- orthorhombic SrPb₂F₆(100) surface in Immm, t_film = 8.3 Å: DFT (PBEsol) E_surf 0.34 J/m2
- monoclinic NbNiTe₅ in P2₁/m, Zn dopant on a Ni site (Zn_Ni), substituted fraction x = 1/4: r2SCAN+rVV10 substitution energy E_sub 0.64 eV
- orthorhombic Zr₃GaN in Cmcm: r2SCAN+D3(BJ)-ATM density of states within about 0.2 eV of the Fermi energy 0.531 states/eV per atom
- tetragonal Ag₂MnGeS₄ in I4̄: WC max. atomic spin moment ms 4.272 μB